DFT results

r²SCAN+rVV10 gives ordered Ta<sub>0.5</sub>Nb<sub>0.5</sub>Sb in #44 an energy of formation of -0.1 eV/atom.
DFT-HSE06 gives Cu<sub>2</sub>RuO<sub>5</sub> in #1 an energy of formation of -0.6 eV/atom.
DFT-r2SCAN predicts that Y<sub>8</sub>Si in #164 has an energy of formation of -0.1 eV/atom.
DFT-r2SCAN gives NiTi6N7 in C2/m an energy of formation of -1.6 eV/atom.
DFT-r2SCAN predicts that Ti<sub>2</sub>Mn<sub>3</sub>Al in #63 has an energy of formation of -0.2 eV/atom.
r²SCAN+rVV10 predicts that IrI2Br2 in #2 has an energy of formation of -0.2 eV/atom.
r²SCAN+U gives SrBiCoSbO<sub>6</sub> in #7 an energy of formation of -1.9 eV/atom.
DFT-r2SCAN predicts that Ba<sub>5</sub>C<sub>2</sub>F<sub>2</sub> in #12 has an energy of formation of -1.4 eV/atom.
DFT-r2SCAN predicts that PdInF<sub>5</sub> in #5 has an energy of formation of -2.2 eV/atom.
r²SCAN+rVV10 predicts that HgInBiTe in Cmmm has an energy of formation of 0.0 eV/atom.
DFT-r2SCAN predicts that Ba<sub>3</sub>Nb<sub>3</sub>HO<sub>8</sub> in #12 has an energy of formation of -2.8 eV/atom.
DFT-r2SCAN gives NbV<sub>5</sub>C<sub>3</sub> in #12 an energy of formation of -0.5 eV/atom.
r²SCAN+rVV10 gives MoS<sub>3</sub> in #7 an energy of formation of -0.7 eV/atom. In the lab, MoS3 (phase not stated) shows a formation enthalpy of -61.2 kcal/mol (298 K).
r²SCAN+U gives CuCoInO4 in P-1 an energy of formation of -1.3 eV/atom.
DFT-r2SCAN predicts that ScNb<sub>2</sub>Pd in #99 has an energy of formation of -0.2 eV/atom.
DFT-r2SCAN predicts that SrAu<sub>5</sub>Al<sub>2</sub>As in #51 has an energy of formation of -0.5 eV/atom.